Mg4SiGeSe8 (F-43m) by HSE06 => energy of mixing from Mg2SiSe4 and Mg2GeSe4 in the Fd-3m structure -0.910 meV/atom